Formula  System  Theory  Remark  Result
Σ5 (001) twist grain boundary in rock-salt ZrN  -  PBEsol  not checked against measurements; the cut leaves faces that lie above the crystal's plain ones  work of separation 1.65 J/m²
one Nb atom on a free-standing trigonal-prismatic (1H) MoSe₂ monolayer lacking one Se atom in the upper face and the Se atom directly beneath it  saddle-point geometry for through-sheet diffusion  r²SCAN+rVV10  -  deformation energy of the sheet 5.73 eV